First-principles data

Within r²SCAN, the rhombohedral Be3Si2O7 (11-20) surface in R32 is found to have a surface energy γ of 0.71 J m-2. the triclinic K2PrSbS4 (112) surface in P-1 was studied in r2SCAN+rVV10, where its surface energy γ equals 0.40 J m-2. A (110)-oriented surface of tetragonal WOBr4 (tungsten oxytetrabromide) in I4 was studied in r²SCAN, where its surface energy γ equals 0.04 J m-2. The (1-20) surface of Tl2MgNiAl4F18 in P-1 was studied in r²SCAN, where its surface energy γ equals 0.79 J m-2. Within r2SCAN+rVV10, the trigonal LiLuMg18Se16S4 (0001) surface in P3m1 is found to have a surface energy γ of 0.34 J m-2. the monoclinic BeAs2 (110) surface in C2/c was studied in r²SCAN, where its surface energy γ equals 0.86 J m-2. Within r2SCAN+rVV10, the rhombohedral Bi2PTeI (01-18) surface in R3m is found to have a surface energy γ of 0.40 J m-2. Within r²SCAN, the orthorhombic Cu2CdSiS4 (001) surface in Pmc21 is found to have a surface energy γ of 0.60 J m-2. the tetragonal Zr2N (310) surface in P42/mnm was studied in r²SCAN, where its surface energy γ equals 2.19 J m-2. Within r2SCAN+rVV10, the CdI2-type silicon disulfide (0001) surface in P-3m1 is found to have a surface energy γ of 0.15 J m-2. the tetragonal CoZn2Al6 (001) surface in I4/mmm (nonmagnetic calculation) was studied in r²SCAN, where its surface energy γ equals 1.24 J m-2. Within r²SCAN, the (10-10) surface of K6O in P-3m1 (remark: perhaps lowered by a distortion) is found to have a surface energy γ of 0.09 J m-2. the rhombohedral SrPt2Si (10-14) surface in R-3m was studied in r²SCAN, where its surface energy γ equals 0.94 J m-2. the trigonal NiPtS2Cl2 (01-14) surface in P-3m1 was studied in r2SCAN+rVV10, where its surface energy γ equals 0.65 J m-2. Within r²SCAN, the tetragonal SnGe2Si (211) surface in I-42d (remark: may be polar) is found to have a surface energy γ of 1.09 J m-2. the monoclinic Mg2Sn2As3P (11-1) surface in C2 was studied in r2SCAN+rVV10, where its surface energy γ equals 0.80 J m-2. Within r²SCAN, the (001) surface of Ti9Sn4O26 in I41/amd is found to have a surface energy γ of 1.21 J m-2. the orthorhombic Zn7Ga24O4N26 (010) surface in Imm2 was studied in r²SCAN, where its surface energy γ equals 0.68 J m-2. Within r²SCAN, the orthorhombic Ba2Os3Si5 (010) surface in Ibam is found to have a surface energy γ of 0.47 J m-2. the monoclinic In3GaS4 (10-1) surface in Pm was studied in r2SCAN+rVV10 (remark: perhaps lowered by a distortion), where its surface energy γ equals 0.64 J m-2. A (310)-oriented surface of orthorhombic Cu2O3 (copper(III) oxide) in Fdd2 was studied in r²SCAN, where its surface energy γ equals 0.96 J m-2. the rhombohedral IrGaSi6 (02-21) surface in R-3 was studied in r²SCAN (remark: may be polar), where its surface energy γ equals 1.25 J m-2. Within r²SCAN, the (11-2) surface of In2TiSe5 in C2/m is found to have a surface energy γ of 0.17 J m-2. the monoclinic La2In2BiSb3 (001) surface in Pm was studied in r2SCAN+rVV10, where its surface energy γ equals 0.80 J m-2.